DFT results

According to PBEsol, Si-doped Pca21 HfO2, 12.5% of cation sites, with (100)-layered dopants occupying adjacent cation planes in sequence (zero external stress, Hf28Si4O64 periodic cell, one domain, index 1 for the long axis and 3 for the polar axis, pointing along P relative to fluorite) (remark: not checked against measurements) has an e33 of -1.18 C m⁻², an e31 of -1.32 C m⁻², an e32 of -1.23 C m⁻², an e15 of -0.20 C m⁻² and an e24 of 0.79 C m⁻².
According to optB88-vdW//rev-vdW-DF2, SiH(ads) → H(ads) + Si(ads) on Ru(0001) at 11.8 nm⁻² F precoverage (periodic surface cell of 1.02 square nanometres) (remark: the same calculation in rev-vdW-DF2 missed its lab check on clean surfaces' barriers; an adsorbed state may be short-lived; only an estimate, as no saddle converged) has an activation energy (E_a) relative to the adsorbed reactant state of 0.75 eV.
According to PBEsol on r2SCAN geometries, an extra K atom in amorphous Al3O3N (charge +1, mean over cells) (remark: not checked against measurements; a learned potential made the glass; a lower path may be missing) has an E_m (10 Å, from lowest-energy site) of 3.55 eV.
At the harmonic transition-state theory on RPBE//rev-vdW-DF2 level, the reaction Mo(OH)* → Mo* + OH* on Mo/N-terminated β-Mo2N(001) shows a log10 k_f(200 °C) in s⁻¹ of -0.7, a log10 k_f(300 °C) in s⁻¹ of 1.5, a log10 k_f(400 °C) in s⁻¹ of 3.0 and a base-10 logarithm of the per-site reverse rate constant in s⁻¹ at 300 °C and unit coverages of 11.3.
At the r2SCAN+rVV10 on rescaled PBEsol geometries level, the (331) surface plane of nickel disilicide (CaF₂ structure, non-reconstructed, cut off-axis from (111), complete Si–Ni–Si sandwich atop each terrace, step-edge termination of minimum PBEsol energy midway between the Si-rich and Ni-rich limits, fewest neighbors on Ni (6), no excess of either element) (remark: not checked against measurements) shows a work function Φ of 4.8 eV.
According to ωB97X-D3(BJ), gaseous IrO2Br2⁺ (singlet, cation of: dibromodioxoiridium) has an Ir Hirshfeld charge of 0.76 e, a Hirshfeld net atomic charge on each oxygen of -0.07 e and a Hirshfeld net atomic charge on each bromine of 0.19 e.
At the ωB97M-V/C-PCM//B3LYP-D4 level, Si–O bond cleavage in the silicon oxynitride cluster model Si(OSiH3)2(NH2)-OSiH3 by OH⁻ in aqueous solution (associative attack at 1 molar etchant, with 3 more water molecules included explicitly) (remark: this method missed its lab check) shows a Δ‡G at 25 °C (greatest increase from the reactants or any preceding local minimum) of 45.5 kJ/mol and a log10(k_Eyring/s⁻¹) per bond at 25 °C with 1 mol/L etchant of 4.8.
According to RPBE//r2SCAN+rVV10, the reaction Hf* + F* + CF3COOH(g) → Hf(CF3COO)* + HF(g) at a top Hf atom (originally bonded to already come out onto the surface, 6.3 Å from its site, and has 6 F) on HfO2(-111) (monoclinic, fluorinated surface, 18.3 F/nm²) (rebuilt surface, 1.31 nm² simulation cell) (remark: not checked against measurements; the surface has many rebuilt forms, and lower ones may exist; the surface is metastable, as it has a lower form) has a ΔE_uptake of the ligand of 1.29 eV.
At the LDA level, P42/nmc Hf0.5Zr0.5O2 containing 6.25 cation% Ge and non-compensating O vacancies on 1.56% of the O sublattice (fully relaxed, single Hf15Zr15Ge2O63 SQS) (remark: the same calculation in r2SCAN+rVV10 missed its lab check; the tetragonal cell is distorted, and is tetragonal only on average) shows an energy above the polar orthorhombic phase (Pca2_1) of -4.7 meV per formula unit.
At the r2SCAN level, MgIn3 in #221 (remark: not checked against measurements) shows an electron-phonon coupling constant λ of 0.576, a λ_tr of 0.520 and a logarithmically averaged phonon energy ħω_log of 7.67 meV.
At the r2SCAN+rVV10 level, a surface Zn atom (bonded to 3 S; 0.5 Å below the surface's top heavy atom; one of 6 alike) of bare zinc-blende ZnS(110) shows a shortest Zn–S bond length of 2.25 Å and a largest bond length d(Zn–S) of 2.27 Å.
According to ωB97M-V//ωB97X-D3(BJ), gaseous Co(allyl)(CO) (name: (allyl)(carbonyl)cobalt) (remark: spin-contaminated) has a C 2p AO contribution to the ionized MO (vertical ionization) of 71 %, a Co 3d AO contribution to the ionized MO (vertical ionization) of 12 %, a Co 4s AO contribution to the ionized MO (vertical ionization) of 9 %, a proportion of the orbital vacated on vertical ionisation lying outside the occupied shells of the free atoms of 4 % and a √⟨r²⟩ of the orbital emptied upon vertical ionization of 2.0 Å.